the reaction Mo(NH2)I4* → Mo(HI)(NH)I3* on Mo/N-terminated β-Mo2N(001) was studied in harmonic transition-state theory on RPBE//rev-vdW-DF2 (remark: close to its periodic image, so may depend on the cell's size; only an estimate, as no saddle converged), where its base-10 logarithm of the forward reaction rate constant in s⁻¹ at 200 °C equals -1.0, its base-10 logarithm of the forward reaction rate constant in s⁻¹ at 300 °C equals 1.8 and its base-10 logarithm of the forward reaction rate constant in s⁻¹ at 400 °C equals 3.8.
loss of one H from AlH2(N(CH3)3)* to form AlH(N(CH3)3)* and H* on Al-terminated NiAl(100) was studied in harmonic transition-state theory on rev-vdW-DF2 (remark: this method missed its lab check on barriers), where its base-10 logarithm of the forward reaction rate constant in s⁻¹ at 200 °C equals 10.2, its base-10 logarithm of the forward reaction rate constant in s⁻¹ at 300 °C equals 10.8, its base-10 logarithm of the forward reaction rate constant in s⁻¹ at 400 °C equals 11.1 and its log10(k_rev/s⁻¹) at 300 °C, per site at unit coverages equals 8.6.
H2O2* → 2 OH* on CH2CHCH2-precovered Ir(111) (2.9 CH2CHCH2/nm²) (surface cell area 1.03 nm²) was studied in harmonic transition-state theory on rev-vdW-DF2 (remark: this method missed its lab check on clean surfaces' barriers), where its base-10 logarithm of the forward reaction rate constant in s⁻¹ at 200 °C equals 12.3, its base-10 logarithm of the forward reaction rate constant in s⁻¹ at 300 °C equals 12.3, its base-10 logarithm of the forward reaction rate constant in s⁻¹ at 400 °C equals 12.4 and its log10(k_rev/s⁻¹) at 300 °C, per site at unit coverages equals -9.5.
Within harmonic transition-state theory on RPBE//rev-vdW-DF2, SiHCl3* → SiCl3* + H* on Si-terminated NiSi2(111) with 15.6 Si/nm² preadsorbed (surface cell area 1.15 nm²) (remark: may be too fast, as any rise to the separated fragments isn't counted; the reactant is unbound in this method, so this means little) is found to have a base-10 logarithm of the forward reaction rate constant in s⁻¹ at 200 °C of 2.7, a base-10 logarithm of the forward reaction rate constant in s⁻¹ at 300 °C of 4.3 and a base-10 logarithm of the forward reaction rate constant in s⁻¹ at 400 °C of 5.5.
H loss from cyclo[CCCH2CHCCHCHCH]* to the surface, giving cyclo[CCCHCHCCHCHCH]* + H*, on Rh(100) was studied in harmonic transition-state theory on optB88-vdW//rev-vdW-DF2 (remark: the same calculation in rev-vdW-DF2 missed its lab check on barriers), where its base-10 logarithm of the forward reaction rate constant in s⁻¹ at 200 °C equals 3.4, its base-10 logarithm of the forward reaction rate constant in s⁻¹ at 300 °C equals 5.1, its base-10 logarithm of the forward reaction rate constant in s⁻¹ at 400 °C equals 6.3 and its log10(k_rev/s⁻¹) at 300 °C, per site at unit coverages equals 5.0.
the reaction Al(C2H5)* + H* → Al* + C2H6* on Al/Ru-terminated RuAl(110) was studied in harmonic transition-state theory on RPBE//rev-vdW-DF2, where its log₁₀(k1/s⁻¹), forward step, per site with θ = 1 for each adsorbed reactant, T = 200 °C equals -7.4, its log₁₀(k1/s⁻¹), forward step, per site with θ = 1 for each adsorbed reactant, T = 300 °C equals -3.8, its log₁₀(k1/s⁻¹), forward step, per site with θ = 1 for each adsorbed reactant, T = 400 °C equals -1.3 and its log10(k_rev/s⁻¹) at 300 °C, per site at unit coverages equals 1.8.
Within harmonic transition-state theory on optB88-vdW//rev-vdW-DF2, the reaction Sc(Me-amd)Cp2* → Sc(CH3NC(CH3)NCH2)Cp2* + H* on Sc/Si-terminated ScSi(010) (axes c < a < b) (Me-amd: N,N'-dimethylacetamidinate) (remark: the same calculation in rev-vdW-DF2 missed its lab check on barriers; an adsorbate's ring lies on the surface, and has nearly left its metal; further bonds break past the saddle) is found to have a base-10 logarithm of the forward reaction rate constant in s⁻¹ at 200 °C of 3.5, a base-10 logarithm of the forward reaction rate constant in s⁻¹ at 300 °C of 5.2, a base-10 logarithm of the forward reaction rate constant in s⁻¹ at 400 °C of 6.4 and a log10(k_rev/s⁻¹) at 300 °C, per site at unit coverages of 3.2.
the decomposition of surface-bound SiH3Cl to surface-bound SiH3 and Cl on Si-terminated PtSi(011) (b < a < c) bearing an Si precoverage of 15.8 per nm² (surface cell area 1.58 nm²) was studied in harmonic transition-state theory on r2SCAN+rVV10//rev-vdW-DF2 (remark: the same calculation in rev-vdW-DF2 missed its lab check on clean surfaces' barriers; the search may have missed a lower arrangement of the layer), where its base-10 logarithm of the forward reaction rate constant in s⁻¹ at 200 °C equals 6.7, its base-10 logarithm of the forward reaction rate constant in s⁻¹ at 300 °C equals 7.5, its base-10 logarithm of the forward reaction rate constant in s⁻¹ at 400 °C equals 8.1 and its log10 of the fraction of gas-phase collisions with the surface that lead to reaction at 300 °C equals -4.5.
Within harmonic transition-state theory on RPBE//rev-vdW-DF2, the reaction CuI* → Cu* + I* on Al/Cu-terminated η2-CuAl(001) (axes b < c < a) (remark: the saddle has no imaginary mode on a rigid slab) is found to have a base-10 logarithm of the forward reaction rate constant in s⁻¹ at 200 °C of 7.4, a base-10 logarithm of the forward reaction rate constant in s⁻¹ at 300 °C of 8.2, a base-10 logarithm of the forward reaction rate constant in s⁻¹ at 400 °C of 8.8, a log10(k_rev/s⁻¹) at 300 °C, per site at unit coverages of 11.1 and a log10 of the fraction of gas-phase collisions with the surface that lead to reaction at 300 °C of 0.0.
the reaction SiH2Cl2* → SiH2Cl* + Cl* on Si-terminated MnP-type RhSi(011) (axes b < a < c) precovered with 4.4 PF3 per nm² (surface cell area 1.58 nm²) was studied in harmonic transition-state theory on RPBE//rev-vdW-DF2 (remark: the reactant is unbound in this method, so this means little), where its base-10 logarithm of the forward reaction rate constant in s⁻¹ at 200 °C equals -16.0, its base-10 logarithm of the forward reaction rate constant in s⁻¹ at 300 °C equals -11.2 and its base-10 logarithm of the forward reaction rate constant in s⁻¹ at 400 °C equals -7.9.
the reaction CH3CH2OH* → CH2CH2OH* + H* on Pt(111) was studied in harmonic transition-state theory on r2SCAN+rVV10//rev-vdW-DF2 (remark: the same calculation in rev-vdW-DF2 missed its lab check on barriers), where its base-10 logarithm of the forward reaction rate constant in s⁻¹ at 200 °C equals 5.8, its base-10 logarithm of the forward reaction rate constant in s⁻¹ at 300 °C equals 6.9, its base-10 logarithm of the forward reaction rate constant in s⁻¹ at 400 °C equals 7.6, its log10(k_rev/s⁻¹) at 300 °C, per site at unit coverages equals 4.6 and its log10 of the fraction of gas-phase collisions with the surface that lead to reaction at 300 °C equals -2.1.
H2* → 2 H* on Cl-precovered Mo(321) (7.2 Cl/nm²) (surface cell area 1.11 nm²) was studied in harmonic transition-state theory on r2SCAN+rVV10//rev-vdW-DF2 (remark: the same calculation in rev-vdW-DF2 missed its lab check on clean surfaces' barriers), where its base-10 logarithm of the forward reaction rate constant in s⁻¹ at 200 °C equals 13.0, its base-10 logarithm of the forward reaction rate constant in s⁻¹ at 300 °C equals 13.1, its base-10 logarithm of the forward reaction rate constant in s⁻¹ at 400 °C equals 13.1, its log10(k_rev/s⁻¹) at 300 °C, per site at unit coverages equals 4.0 and its log₁₀ of the reaction probability per gas-surface collision at 300 °C, without blocking by the layer equals 0.0.
the elementary step Si2H6* → SiH3SiH2* + H* on the Ni/Si-terminated NiSi(111) surface precovered by 1.3 iPr-amd nm⁻² (1.54 nm² cell, iPr-amd: N,N'-diisopropylacetamidinate) was studied in harmonic transition-state theory on optB88-vdW//rev-vdW-DF2 (remark: the same calculation in rev-vdW-DF2 missed its lab check on clean surfaces' barriers; an adsorbed state may be short-lived; the layer rearranges into a higher form than its reference, and a lower one may exist; the barrier may be far too high, as the top wasn't joined to the reactant; no saddle, as the path falls straight to the products), where its base-10 logarithm of the forward reaction rate constant in s⁻¹ at 200 °C equals 7.7, its base-10 logarithm of the forward reaction rate constant in s⁻¹ at 300 °C equals 8.4 and its base-10 logarithm of the forward reaction rate constant in s⁻¹ at 400 °C equals 8.9.
F elimination from adsorbed SiF3N(CH3)2 to adsorbed SiF2N(CH3)2 on Si-terminated ZrSi2(021) (lattice axes c < a < b) was studied in harmonic transition-state theory on r2SCAN+rVV10//rev-vdW-DF2 (remark: the same calculation in rev-vdW-DF2 missed its lab check on barriers), where its base-10 logarithm of the forward reaction rate constant in s⁻¹ at 200 °C equals 8.0, its base-10 logarithm of the forward reaction rate constant in s⁻¹ at 300 °C equals 8.7, its base-10 logarithm of the forward reaction rate constant in s⁻¹ at 400 °C equals 9.2, its log10(k_rev/s⁻¹) at 300 °C, per site at unit coverages equals 1.8 and its log10 of the fraction of gas-phase collisions with the surface that lead to reaction at 300 °C equals -3.7.
Within harmonic transition-state theory on r2SCAN+rVV10//rev-vdW-DF2, bond scission in CH2CH* yielding CH2C* + H* on Si-terminated HfSi(210) (axes chosen so that b < c < a) (remark: the same calculation in rev-vdW-DF2 missed its lab check on barriers) is found to have a base-10 logarithm of the forward reaction rate constant in s⁻¹ at 200 °C of 4.4, a base-10 logarithm of the forward reaction rate constant in s⁻¹ at 300 °C of 6.0, a base-10 logarithm of the forward reaction rate constant in s⁻¹ at 400 °C of 7.1 and a log10(k_rev/s⁻¹) at 300 °C, per site at unit coverages of 7.3.
Si(CH3)3(N(C(CH3)(NCH3))(CH3))* dissociation to Me-amd* and Si(CH3)3* on a cobalt (0001) surface (Me-amd: N,N'-dimethylacetamidinate) was studied in harmonic transition-state theory on rev-vdW-DF2 (remark: this method missed its lab check on barriers), where its base-10 logarithm of the forward reaction rate constant in s⁻¹ at 200 °C equals 3.1, its base-10 logarithm of the forward reaction rate constant in s⁻¹ at 300 °C equals 4.7, its base-10 logarithm of the forward reaction rate constant in s⁻¹ at 400 °C equals 5.9, its log10(k_rev/s⁻¹) at 300 °C, per site at unit coverages equals -2.8 and its log10 of the fraction of gas-phase collisions with the surface that lead to reaction at 300 °C equals -4.5.
Within harmonic transition-state theory on RPBE//rev-vdW-DF2, the surface reaction SiH4* → SiH3* + H* on silicon-terminated CoSi2(111) precovered with 3.4 acac/nm² (1.49 nm² cell, acac: acetylacetonate) (remark: the surface itself rearranges; the layer rearranges into a lower form than its reference; the layer has a lower arrangement that the search missed; counts from the reactant's rearranged layer; the top may be too high, as its layer is in a higher form than the reactant's) is found to have a base-10 logarithm of the forward reaction rate constant in s⁻¹ at 200 °C of -10.0, a base-10 logarithm of the forward reaction rate constant in s⁻¹ at 300 °C of -6.6 and a base-10 logarithm of the forward reaction rate constant in s⁻¹ at 400 °C of -4.1.
Within harmonic transition-state theory on rev-vdW-DF2, the reaction Ta((CH3)3CN)(N(CH3)2)3(NH2)* → Ta((CH3)3CN)(N(CH3)2)3* + NH2* on N-terminated ε-TaN(10-11) (remark: this method missed its lab check on barriers) is found to have a base-10 logarithm of the forward reaction rate constant in s⁻¹ at 200 °C of 9.2, a base-10 logarithm of the forward reaction rate constant in s⁻¹ at 300 °C of 9.6, a base-10 logarithm of the forward reaction rate constant in s⁻¹ at 400 °C of 9.9 and a log10(k_rev/s⁻¹) at 300 °C, per site at unit coverages of 0.5.
the splitting of surface-bound Si3H8 into adsorbed SiH3SiH2SiH2 and one hydrogen adatom on the silicon-terminated (10-12) face of NbSi2 precovered with 9.1 chlorine atoms per square nanometer (surface cell area 1.53 nm²) was studied in harmonic transition-state theory on r2SCAN+rVV10//rev-vdW-DF2 (remark: the same calculation in rev-vdW-DF2 missed its lab check on clean surfaces' barriers; the surface itself rearranges; an adsorbed state may be short-lived; it may split as it lands; the layer has a lower arrangement that the search missed; the layer rearranges into a higher form than its reference, and a lower one may exist; the search may have missed a lower arrangement of the layer; may include a further rebuilding of the surface; the barrier may be far too high, as the top wasn't joined to the reactant; getting through the layer probably has a higher barrier; no saddle, as the path falls straight to the products; further bonds break past the saddle), where its base-10 logarithm of the forward reaction rate constant in s⁻¹ at 200 °C equals 3.6, its base-10 logarithm of the forward reaction rate constant in s⁻¹ at 300 °C equals 4.6 and its base-10 logarithm of the forward reaction rate constant in s⁻¹ at 400 °C equals 5.4.
Within harmonic transition-state theory on optB88-vdW//rev-vdW-DF2, the H-transfer step from adsorbed Ni(CH2CHCH2) to the Ni(111) surface, Ni(CH2CHCH2)* → Ni(CH2CHCH)* + H* (remark: the same calculation in rev-vdW-DF2 missed its lab check on barriers) is found to have a base-10 logarithm of the forward reaction rate constant in s⁻¹ at 200 °C of 6.0, a base-10 logarithm of the forward reaction rate constant in s⁻¹ at 300 °C of 7.0, a base-10 logarithm of the forward reaction rate constant in s⁻¹ at 400 °C of 7.8 and a log10(k_rev/s⁻¹) at 300 °C, per site at unit coverages of 8.0.
the reaction Al(N(CH3)2)2* → Al(N(CH3)2)* + N(CH3)2* on Al/Cu-terminated θ-CuAl2(101) was studied in harmonic transition-state theory on rev-vdW-DF2 (remark: this method missed its lab check on barriers; the surface itself rearranges), where its base-10 logarithm of the forward reaction rate constant in s⁻¹ at 200 °C equals 9.3, its base-10 logarithm of the forward reaction rate constant in s⁻¹ at 300 °C equals 10.0, its base-10 logarithm of the forward reaction rate constant in s⁻¹ at 400 °C equals 10.5 and its log10(k_rev/s⁻¹) at 300 °C, per site at unit coverages equals 8.7.
Within harmonic transition-state theory on optB88-vdW//rev-vdW-DF2, the reaction Ru(EtCp)(dmpd)* → Ru(CH3C(CH2)CHC(CH2)CH2)(EtCp)* + H* on Ru(10-15) precovered with 5.9 O per nm² (1.69 nm² cell, dmpd: 2,4-dimethylpentadienyl) (remark: the same calculation in rev-vdW-DF2 missed its lab check on clean surfaces' barriers; the layer rearranges into a higher form than its reference, and a lower one may exist; the search may have missed a lower arrangement of the layer; may be too fast, as any rise to the separated fragments isn't counted) is found to have a base-10 logarithm of the forward reaction rate constant in s⁻¹ at 200 °C of 2.9, a base-10 logarithm of the forward reaction rate constant in s⁻¹ at 300 °C of 4.6 and a base-10 logarithm of the forward reaction rate constant in s⁻¹ at 400 °C of 5.8.
RuCl2(CO)3* → RuCl(CO)3* + Cl* on CsCl-type RuSi(110), Ru/Si termination, 6.2 CH3 per nm² precoverage (surface cell area 0.97 nm²) was studied in harmonic transition-state theory on rev-vdW-DF2 (remark: this method missed its lab check on clean surfaces' barriers; the surface itself rearranges; the layer rearranges into a higher form than its reference, and a lower one may exist; an adsorbed state may be short-lived; the barrier may be too high, as the path starts above the reactants' lowest state; the saddle has no imaginary mode on a rigid slab; may be too fast, as any rise to the separated fragments isn't counted), where its base-10 logarithm of the forward reaction rate constant in s⁻¹ at 200 °C equals 4.6, its base-10 logarithm of the forward reaction rate constant in s⁻¹ at 300 °C equals 6.0 and its base-10 logarithm of the forward reaction rate constant in s⁻¹ at 400 °C equals 7.0.
Within harmonic transition-state theory on rev-vdW-DF2, Si2Cl6(ads) → SiCl2SiCl3(ads) + Cl(ads) on Ni-terminated δ-Ni2Si(100) (axes b < a < c), Si-precovered at 13.4 nm⁻² (surface cell area 1.05 nm²) (remark: this method missed its lab check on clean surfaces' barriers; the saddle is mainly another motion than the bond's breaking; may be too fast, as any rise to the separated fragments isn't counted) is found to have a base-10 logarithm of the forward reaction rate constant in s⁻¹ at 200 °C of 7.6, a base-10 logarithm of the forward reaction rate constant in s⁻¹ at 300 °C of 8.4, a base-10 logarithm of the forward reaction rate constant in s⁻¹ at 400 °C of 8.9 and a log10 of the fraction of gas-phase collisions with the surface that lead to reaction at 300 °C of -3.8.
the reaction Al(C2H5)3* → Al(C2H5)2* + C2H5* on Al-terminated γ-TiAl(110) precovered with 3.7 N(CH3)2 per nm² (surface cell area 1.37 nm²) was studied in harmonic transition-state theory on rev-vdW-DF2 (remark: this method missed its lab check on clean surfaces' barriers; it may split as it lands; the barrier may be far too high, as the path may not begin at the reactant's lowest pose; the layer rearranges into a higher form than its reference, and a lower one may exist; getting through the layer probably has a higher barrier; may be too fast, as any rise to the separated fragments isn't counted), where its base-10 logarithm of the forward reaction rate constant in s⁻¹ at 200 °C equals 2.6, its base-10 logarithm of the forward reaction rate constant in s⁻¹ at 300 °C equals 4.0 and its base-10 logarithm of the forward reaction rate constant in s⁻¹ at 400 °C equals 5.0.
Within harmonic transition-state theory on r2SCAN+rVV10//rev-vdW-DF2, the elementary step Co(CO)3(NO)* → Co(CO)3* + NO* on CoAl(110) (Al/Co termination) precovered with 4.4 CO per nm² (surface cell area 0.91 nm²) (remark: the same calculation in rev-vdW-DF2 missed its lab check on clean surfaces' barriers; the saddle has no imaginary mode on a rigid slab; the slab's lower magnetic state isn't used; may be too fast, as any rise to the separated fragments isn't counted) is found to have a base-10 logarithm of the forward reaction rate constant in s⁻¹ at 200 °C of 9.7, a base-10 logarithm of the forward reaction rate constant in s⁻¹ at 300 °C of 10.3, a base-10 logarithm of the forward reaction rate constant in s⁻¹ at 400 °C of 10.7 and a log₁₀ of the reaction probability per gas-surface collision at 300 °C, without blocking by the layer of 0.0.
the reaction Hf(NH2)CpCl2* + H* → Hf(NH2)CpCl* + HCl* on Hf/N-terminated HfN(100) was studied in harmonic transition-state theory on r2SCAN+rVV10//rev-vdW-DF2 (remark: the same calculation in rev-vdW-DF2 missed its lab check on barriers; freeing the products takes more than this barrier; only an estimate, as no saddle converged; a reactant or product has no intact minimum), where its log₁₀(k1/s⁻¹), forward step, per site with θ = 1 for each adsorbed reactant, T = 200 °C equals -12.1, its log₁₀(k1/s⁻¹), forward step, per site with θ = 1 for each adsorbed reactant, T = 300 °C equals -7.6 and its log₁₀(k1/s⁻¹), forward step, per site with θ = 1 for each adsorbed reactant, T = 400 °C equals -4.4.
the reaction cyclo[CH(SiI)CHCHCHCH]* → cyclo[CH(Si)CHCHCHCH]* + I* on Si-terminated C49-TiSi2(021) (axes a < c < b) was studied in harmonic transition-state theory on RPBE//rev-vdW-DF2 (remark: the barrier may be too low, as DFT didn't follow the whole path), where its base-10 logarithm of the forward reaction rate constant in s⁻¹ at 200 °C equals 6.9, its base-10 logarithm of the forward reaction rate constant in s⁻¹ at 300 °C equals 7.9, its base-10 logarithm of the forward reaction rate constant in s⁻¹ at 400 °C equals 8.6 and its log10(k_rev/s⁻¹) at 300 °C, per site at unit coverages equals 1.3.
Within harmonic transition-state theory on rev-vdW-DF2, the reaction HCl* → Cl* + H* on Si-terminated IrSi(011) (axes b < a < c) precovered with 8.9 Cl per nm² (surface cell area 1.57 nm²) (remark: this method missed its lab check on clean surfaces' barriers) is found to have a base-10 logarithm of the forward reaction rate constant in s⁻¹ at 200 °C of 10.0, a base-10 logarithm of the forward reaction rate constant in s⁻¹ at 300 °C of 10.1, a base-10 logarithm of the forward reaction rate constant in s⁻¹ at 400 °C of 10.2 and a log10(k_rev/s⁻¹) at 300 °C, per site at unit coverages of 5.7.